[TASK] Tl2SeBr6 in I4/m: calculated max. energy gap near E_F = 2.419 eV, calculated occupied-unoccupied gap = 2.419 eV
[B3PW91] CsGeBrI2 in P1, neutral point defect I_Ge, 30 atoms per supercell: largest atomic spin magnetic moment = 0.193 μ_B
[PET-OMat-S (machine-learned potential)] Au8In2SnPbSb4 in Cmmm: v_t (polycrystal) = 0.853 km/s, Θ_D (elastic) = 99.85 K
[BLYP] PdPt5B4 in C2: electronic density of states near the Fermi level (within about 0.4 eV) = 0.155 states/eV per atom
[LDA+U] In2MnZnF6 in Fm-3m: largest atomic spin magnetic moment = 4.680 μ_B
[EV93] Ca2AlGeAs in P21/m, (010) surface, 12.7 Å film: VBM depth below vacuum = 3.36 eV
[HISS+SOC] LaYCu2O4 in P-3m1: calculated E_g (direct) = 4.513 eV, hole effective mass (harmonic mean over directions) = 2.744 m₀
[DFT (PBEsol)] CsMo3S3 in P63/m, point defect Ru_Mo, 1 out of 12 (remark: doubtful: the moment doesn't fit the electron count, so bands are partly filled on this k-mesh): M_tot per cell = 1.331 μ_B, largest atomic spin magnetic moment = 0.377 μ_B